r²SCAN+rVV10 predicts that one NO molecule in organosilica glass (SiCOH) with Si:CH3 = 3:1 (model composition Si30C10O55H30) (remark: not checked against measurements; the glass is a bond-switching model; the search can miss sites where the gas takes an electron or reacts; in some cells the gas only turns or shifts at the saddle, or the top is approximate, as no saddle converged, or the barrier is only a lower bound for its path) has an energy barrier for permeation from the gas phase to the highest saddle point on the most favourable path through the glass, median across 5 simulation cells of 0.25 eV and a ZPVE-corrected permeation energy barrier (top of the easiest percolation path through the glass, free gas taken as zero, median over 5 cells) of 0.29 eV.

r²SCAN ΔSCF gives interstitial O next to interstitial O in 4H-SiC [P63mc] (4H polytype, charge 0, on the C site with 4 Si at 1.88 to 1.90 Å, atom: C with 2 O at 1.40 to 1.42 Å and 2 Si at 1.85 Å, 1.4 Å from the defect) (remark: such values missed their lab check) a C 1s XPS chemical shift vs. the equivalent site in the defect-free crystal of 3.23 eV, a C 1s XPS chemical shift vs. the mean of all carbon sites in the defect-free crystal of 3.21 eV, a C 1s initial-state CLS vs. the equivalent site in defect-free bulk of 2.69 eV and a core-hole screening component of the carbon 1s XPS chemical shift vs. the same crystallographic site in the defect-free crystal of 0.54 eV.

PBEsol predicts that Mn at the Σ9 (221)[1-10] symmetric tilt grain boundary in fcc Cu (one solute atom per 0.77 nm²) (remark: the same calculation in r2SCAN missed its lab check) has a solute binding energy at the most stable site relative to a substitutional site in bulk Cu, negative if bound of -0.04 eV.

B2GP-PLYP-D3(BJ)//ωB97X-D3(BJ) gives the gas-phase dissociative electron attachment e⁻ + ZrEt → Zr + C2H5⁻ (remark: not checked against measurements; a ground state's spin is unsure; an atom's spin-orbit lowering may be too small) a thermochemical threshold Eth(0 K) of 2.64 eV.

r²SCAN-D4/SMD//B3LYP-D4 with no outer waters and a literature proton hydration energy predicts that the acid dissociation [TaOCl(OH)3(H2O)]⁻ ⇌ [TaOCl(OH)4]²⁻ + H⁺ in aqueous solution (remark: the same calculation in ωB97M-V/SMD missed its lab check; the method's mean absolute error on like measurements is 4.0 log units) has an acidity constant pK_a at 25 °C of 8.1.

PBEsol predicts that the band of the rock of SiH3 bonded to Si (mixed with the motion of the slab's own bonds; 2 modes per cell) at the reacting site after the step SiH4(g) → SiH3* + H* (at the two atoms of one dimer (bare Si and bare Si)) on clean Si0.75Ge0.25(001)-2×1 (2.4 nm² cell) (remark: not checked against measurements; the product may have lower forms; rough, from few k-points) has a per-cell infrared absorption intensity summed over x and y in the surface plane of 51 km/mol.

rev-vdW-DF2 gives the reaction SiHBr* → SiBr* + H* on W(110) (remark: this method missed its lab check) a forward activation barrier from the adsorbed reactant of 0.02 eV.

optB88-vdW//rev-vdW-DF2 gives Si2H6* → 2 SiH3* on F-precovered Mo(110) (7.1 F/nm²) (1.12 nm² cell) (remark: the same calculation in rev-vdW-DF2 missed its lab check on clean surfaces' barriers; the layer rearranges into a higher form than its reference, and a lower one may exist; an adsorbate has partly split; an adsorbed state may be short-lived; it may split as it lands; further bonds break past the saddle) a forward activation barrier from the adsorbed reactant of 0.22 eV.

r²SCAN on r²SCAN+rVV10 geometries predicts that the adsorbed product of the step O-Hf(NEt2)3* + H → O-Hf(NEt2)2(NEtCHMe)* + H2 (earlier: Hf(NEt2)4 binds at O-H and loses NEt2 as HNEt2) on α-cristobalite SiO2(101) with 4.9 single silanols per nm² (coverage 0.61 per nm²) (remark: the product may have lower forms) has a ΔE_vac relative to the adsorbate-free surface of -0.50 eV.

r2SCAN gives Ar at a vacancy trap site in Rh [Fm-3m] (remark: not checked against measurements; the small cell strains the interstitial, raising its energy) a common logarithm of the vacancy content per matrix atom that puts half of the Ar in Ar–vacancy complexes at 100 °C of -97.6, a common logarithm of the vacancy content per matrix atom that puts half of the Ar in Ar–vacancy complexes at 400 °C of -54.4 and a common logarithm of the vacancy content per matrix atom that puts half of the Ar in Ar–vacancy complexes at 800 °C of -34.4.

ωB97M-V/SMD//B3LYP-D4 with no outer waters predicts that [NiF4(H2O)2]²⁻(aq) (distorted octahedral, triplet) (remark: a species may have a lower form) has a lowest Ni–F Wiberg bond index of 0.16, a largest Ni–F Wiberg bond order of 0.21 and a Wiberg bond index (WBI) of the Ni–water bond of 0.10.

DD-PBE0 on HSE06 geometries predicts that a Cr substitutional on Ga in monoclinic Ga2O3 (charge +1, spin 1, on the Ga site with 6 O at a mean 2.00 Å, about Cs symmetry, nucleus: Ga with 4 O at 1.82 to 1.89 Å, 3.32 Å from the atom with the most spin, mean of 2 alike) (remark: the isotropic part lacks core polarization) has an isotropic hf interaction constant a of ⁶⁹Ga of 15.6 MHz and a b(⁶⁹Ga) (axial hf term, A∥ = a + 2b) of 1.24 MHz.

r2SCAN gives N on O's site in amorphous Ga-Zn oxide (Ga:Zn = 1:2) (charge -1, as a nitride ion, with N bonded to Ga at 1.83 Å, Ga at 1.86 Å, Zn at 1.97 Å, Zn at 2.02 Å) (remark: a learned potential made the glass) a highest harmonic vibrational frequency of the defect atoms (host fixed) of 770 cm-1 and a net atomic charge of that N from Bader analysis of -1.61 e.

LDA gives a 5-layer stack of BN in Ab Ba Ac Cb Bc stacking (sites lettered from the bottom, anions in capitals) (remark: not checked against measurements) a distance between neighboring atomic planes at the interface of layers 1 and 2 from the bottom of 3.247 Å, a distance between neighboring atomic planes at the interface of layers 2 and 3 from the bottom of 3.229 Å, a distance between neighboring atomic planes at the interface of layers 3 and 4 from the bottom of 3.234 Å and a distance between neighboring atomic planes at the interface of layers 4 and 5 from the bottom of 3.253 Å.

r²SCAN on HSE06 geometries predicts that substitutional Ni in Si (charge -2, spin 1, about C3v symmetry, nucleus: Si with 4 Si at 2.35 to 2.36 Å, 6.02 Å from the atom with the most spin, mean of 3 alike) has a ∫(ρ↑ − ρ↓) dV over the atom's Voronoi cell of 0.011 electrons.

HSE06 on r²SCAN geometries gives an In atom (bonded to 5 O; to 4 O without the defect; 3.99 Å from the defect) at an O vacancy holding one H (charge -1; as H on metal; the missing O was bonded to 3 In and 1 Zn; nearest metals Zn at 1.7 Å, In at 2.1 Å, In at 2.4 Å, In at 2.5 Å and In at 3.5 Å) in amorphous 3:1:2 indium-gallium-zinc oxide (remark: such values missed their lab check, which had only other elements; a learned potential made the glass; it may ionize in a larger cell; metals trap two of the electrons, and in HSE06 such forms are almost never as stable as charge +1) a quadrupole coupling constant C_Q of ¹¹⁵In of -218 MHz.

RPBE predicts that a Cr substitutional on Al in theta-CuAl2 (remark: not checked against measurements) has a V_rel of -1.9 Å³, a local magnetic moment on the solute atom of 3.3 μB, a ΔM_tot (defective minus pristine cell) of 3.5 μB, a rate of change of formation energy with (001) in-plane biaxial tensile strain of -13 meV/% and a dE_f/dε (uniaxial stress ∥ [100], tensile ε > 0) of -4 meV/%.

r²SCAN+rVV10 + harmonic transition-state theory on rescaled rev-vdW-DF2 geometries and vibrations gives inward hopping of O at the Si termination of TaSi2(10-12) (the most weakly bound atom of an adsorbed layer of 4.9 O atoms/nm² (5 per cell), with the others left on the surface, from its most stable site on the surface to that up to 2.15 Å deep) (remark: not checked against measurements; the saddle leads to a state with a displaced host atom) a log₁₀[k(200 °C)/s⁻¹] of -4.5, a log₁₀[k(300 °C)/s⁻¹] of -1.4 and a log₁₀[k(400 °C)/s⁻¹] of 0.7.

HSE06 predicts that As on In's site in bixbyite In2O3 [Ia-3] (in its lowest form at each charge) (remark: not checked against measurements) has a formation energy relative to the unstrained crystal at -1.5% hydrostatic volume strain, charge +2, Fermi energy at the valence band edge of -145 meV, a formation energy relative to the unstrained crystal at +1.5% hydrostatic volume strain, charge +2, Fermi energy at the valence band edge of 134 meV, a strain-induced change in formation energy of the defect in charge state +2 with the Fermi level at the valence band maximum, most favourable orientation, (001) biaxial strain of -2% of -129 meV, a strain-induced change in formation energy of the defect in charge state +2 with the Fermi level at the valence band maximum, most favourable orientation, (001) biaxial strain of +2% of 236 meV, a change in defect formation energy at -1% strain under uniaxial stress along [110] for charge state +2, most favorable orientation, Fermi level at the VBM of -54 meV and a change in defect formation energy at +1% strain under uniaxial stress along [110] for charge state +2, most favorable orientation, Fermi level at the VBM of 4 meV.

RPBE + defect scattering theory gives substitutional Y in Ta [Im-3m] a residual resistivity increase per at.% of defects, dilute limit of 4.06 μΩ cm per at.%.

PBE0-D3(BJ)//ωB97X-D3(BJ) gives the gas-phase dissociative electron attachment e⁻ + WO(NMe2)2 → W(NMe2)2 + O⁻ (remark: not checked against measurements; a ground state's spin is unsure) a thermochemical threshold Eth(0 K) of 6.46 eV.

rev-vdW-DF2//r²SCAN+rVV10 gives the reaction Ru(EtCp)2 → C14H17Ru* + H* (by C-H scission, on the surface's metal atoms; Ru(EtCp)2 = bis(ethylcyclopentadienyl)ruthenium) at a full inhibitor layer of 1,3-dimethylimidazol-2-ylidene (bound by IMe → C5H7N2* + ½ H2; 3.4 per nm²) on TiN(100) (clean surface) (1.78 nm² cell) (remark: not checked against measurements; other bonds change too) an adsorbed-product state energy with respect to the isolated reactants of 0.52 eV.

r2SCAN predicts that an O atom (bonded to 2 Ga and 1 Zn; 3.22 Å from the defect) at an O vacancy holding one H (charge +1; as H on metal; the missing O was bonded to 1 In, 1 Ga and 1 Zn; nearest metals Ga at 1.6 Å, Zn at 2.0 Å, In at 2.4 Å, Zn at 3.5 Å and Zn at 3.7 Å) in amorphous 2:1:2 indium-gallium-zinc oxide (remark: such values missed their lab check; a learned potential made the glass) has a ¹⁷O quadrupole coupling C_Q (eQV_zz/h) of -4.13 MHz and an asymmetry parameter of the nuclear quadrupole interaction of 0.88.

scalar-relativistic Hartree-Fock predicts that an isolated system of one neutral beryllium atom and one neutral oxygen atom (lowest electronic state found, head-on collision, by centre-of-mass energy) (remark: not checked against measurements) has a closest-approach distance at 1 eV of 1.059 Å, a closest-approach distance at 3 eV of 1.004 Å, a closest-approach distance at 10 eV of 0.892 Å, a closest-approach distance at 30 eV of 0.738 Å, a closest-approach distance at 100 eV of 0.504 Å and a closest-approach distance at 300 eV of 0.3178 Å.